DFT results

At the PBEsol level, Ni2SeTe in P-4m2 shows a cell volume per atom of 19.9 Å³/atom.
At the GFN1-xTB (tight binding) level, Mo4SSe7 in P3m1, No. 156 (remark: doubtful: it relaxed to a cell whose proportions differ from the given one's by over 8%) shows a cell volume per atom of 20.0 Å³/atom.